DFT results

formula  space group  case  functional  remark  result
Mg6RhBi2  P-62m  (10-10) surface, 14.0 Å film  HSE03  -  density of states within about 0.2 eV of the Fermi energy 0.173 states/eV per atom
Sr2RuFeO6  C2/m  neutral v_Fe, 40-atom cell  M08-SO  -  total spin magnetic moment of the cell 24 Bohr magnetons; max. atomic spin moment m_s 4.343 Bohr magnetons
Ca2SbAt  R-3m  S_At, 1 in 7  DFT (PBEsol)  -  substitution energy 0.07 eV
Fe6PtPdNi4  P4mm  -  PET-OMat-S (machine-learned potential)  -  G_Hill 86.96 GPa; Hill Young's modulus E_H 221.2 GPa; elastic modulus C11 318.0 GPa; elastic modulus C12 35.40 GPa; elastic modulus C13 122.9 GPa; elastic modulus C33 257.4 GPa
Rb4BeP2(11-20) surface  R-3m  14.4 Å film  hybrid DFT (HSE06)  -  computed minimum vertical band gap 0.950 eV
La3Au2Cu4  C2/m  neutral La_Au, 27-atom cell  DFT (r2SCAN)  -  density of states within about 0.4 eV of the Fermi energy 0.720 states/eV per atom
Cd5ZnS6  Pm  Al_Cd (site 1 of 5), 1 in 20  DFT (PBEsol)  doubtful  substitution energy -0.01 eV
ScZrTi2P2(100) surface  I4mm  3.7 Å film  hybrid DFT (HSE06)  doubtful: it includes the strain energy of another functional's geometry  surface formation energy 2.09 J m-2
MoSSe  -  Cl_S in a sheet, 1 in 12  DFT (LDA)  doubtful  electron work function 4.58 eV
Au8Ga2Sb  C2/m  -  rev-vdW-DF2  doubtful: it includes the strain energy of another functional's geometry  E_f -0.02 eV per atom
Ti2Ru(110) surface  Cmcm  8.9 Å film  HISS  -  density of states within about 0.2 eV of the Fermi energy 0.610 states/eV per atom
Rh8Co  I4/mmm  (001) surface, 7.5 Å film  DFT (LDA)  not the ground state  net spin moment 0.25 μ_B/atom
CaZn2GaAl(100) surface  I-4m2  6.1 Å film  DFT (PBEsol)  -  surface formation energy 1.12 J m-2
LaCuO3  Pbcm  -  hybrid DFT (HSE06)  -  unit cell dimension a 4.029 angstrom; b-axis length 12.69 angstrom; lattice parameter c 5.408 angstrom; crystallographic density D_x 6.014 g/cm^3; average nearest-neighbor distance ⟨d_NN⟩ 1.941 angstrom; shortest interatomic contact 1.796 angstrom
WCr2PtN  P4/mmm  neutral Pt vacancy, 40-atom cell, from the pure elements  DFT (PBEsol)  -  E_form 2.75 eV
NaPrTiO4  P4/nmm  (100) surface, 3.7 Å film  hybrid DFT (HSE06)  -  ionisation energy 4.68 eV
Fe7Pt6(10-11) surface  R-3m  4.1 Å film  DFT (PBEsol)  -  electron work function 4.98 eV
Li5NBr2  Immm  neutral Br_i, 40-atom cell  r2SCAN+D3(BJ)-ATM  -  total spin magnetic moment of the cell 1 Bohr magnetons; max. atomic spin moment m_s 0.675 Bohr magnetons
TaMoSe4  Pmma  S_Se (next to 2 Mo and 1 Ta), 1 in 16  BEEF-vdW  -  density of states within about 0.4 eV of the Fermi energy 0.561 states/eV per atom
Sr4Zn2AlSi5  P-6m2  Hg_Zn, 1 in 6  OFR2  doubtful: the cells may differ in a second way, such as a distortion that only some of them made, so their differences needn't come from the stated change  density of states within about 0.4 eV of the Fermi energy 0.377 states/eV per atom
chalcopyrite zinc silicon diphosphide  -  Sb_Zn, 1 in 10  PET-OMat-S (machine-learned potential)  -  substitution energy 3.03 eV
Sc4Ru3Ga  R-3m  -  rev-vdW-DF2  -  density of states within about 0.4 eV of the Fermi energy 0.486 states/eV per atom
Hf2Ti6C5  Cm  Mo_Hf (4-fold site), 1 in 4  SevenNet-l3i5 (machine-learned potential)  -  substitution energy 0.75 eV
Au3Cu2  -  thin film exposing the (001) face, about 13 Å thick ({111} on the underlying tetragonal axes), with Zn for the outermost Au  DFT (r2SCAN)  -  electron work function 4.57 eV
TiSn3SSe7  Pm  Sb substituting for Se (site 3 of 7), 1 in 14  N12  doubtful: it includes the strain energy of another functional's geometry  substitution energy 0.69 eV
CdNiF4  -  thin film exposing the (010) face, about 10 Å thick ({110} on the underlying tetragonal axes), with Br for the outermost F  hybrid DFT (HSE06)  -  net spin moment 0.33 μ_B/atom
Chevrel phase CaMo6S8  -  P_S (next to 1 Ca and 3 Mo), 1 in 16  r2SCAN+D3(BJ)  -  density of states within about 0.4 eV of the Fermi energy 0.508 states/eV per atom
La6In2NO  Fm-3m  neutral C_i, 40-atom cell, from the pure elements  DFT (r2SCAN)  -  E_form 0.86 eV
CuAu2Te4  C2/m  -  hybrid DFT (HSE06)  doubtful: it includes the strain energy of another functional's geometry  E_f 0.02 eV per atom
BaCuSF (barium copper sulfide fluoride)  -  thin film exposing the (100) face, about 8 Å thick  DFT (PBEsol)  -  unit cell dimension a 4.035 angstrom; b-axis length 8.961 angstrom; average nearest-neighbor distance ⟨d_NN⟩ 2.386 angstrom; separation of the outermost nuclei along the surface normal 6.609 angstrom
Pb3Sn2Se2Te3  C2/m  (100) surface, 19.1 Å film  SCAN  -  CBM depth below vacuum 4.08 eV
Ba2AlNbO6  P4/mmm  neutral Al interstitial, 30-atom cell  TASK  doubtful: the moment doesn't fit the electron count, so bands are partly filled on this k-mesh  total spin magnetic moment of the cell 2.875 Bohr magnetons; max. atomic spin moment m_s 0.837 Bohr magnetons